{"compound": "In2BrCl", "space_group": "Pm", "method": "revTPSS", "remark": "doubtful: it includes the strain energy of another functional's geometry", "mixing enthalpy with respect to Cmcm InBr and Cmcm InCl [meV atom⁻¹]": 6.872}